When P6_3mc GaN with a substitutional Zr_Ga concentration of 6.1×10²⁰ cm⁻³ (1.39% of Ga sites) (without spin-orbit coupling, periodic arrangement of neutral dopant atoms, undoped bulk r2SCAN cell dimensions) is calculated with LAK on r2SCAN geometries (remark: not checked against measurements), the band centre of the second-lowest Zr d impurity band in the conduction band above the VBM is 4.86 eV, the lower edge of the second-lowest Zr d resonance in the conduction band relative to the valence band maximum is 4.64 eV, the top of the second-lowest Zr d level in the conduction band above the valence band edge is 5.09 eV, the percent occupancy of the second-lowest Zr d resonant level in the conduction band is 0.0 % and the localisation on Zr of the next-to-lowest Zr d level in the conduction band is 35 %. We ran LAK on r2SCAN geometries on rutile GeO2:Zr (P42/mnm) with Zr_Ge on 6.25% of Ge sites, 2.2×10²¹ cm⁻³ (without spin-orbit coupling, periodic arrangement of neutral dopant atoms, undoped bulk r2SCAN cell dimensions) (remark: not checked against measurements) and found that its band centre of the second-lowest Zr d impurity band in the conduction band above the VBM is 5.57 eV, its lower edge of the second-lowest Zr d resonance in the conduction band relative to the valence band maximum is 5.15 eV, its top of the second-lowest Zr d level in the conduction band above the valence band edge is 5.81 eV, its percent occupancy of the second-lowest Zr d resonant level in the conduction band is 0.0 % and its localisation on Zr of the next-to-lowest Zr d level in the conduction band is 67 %.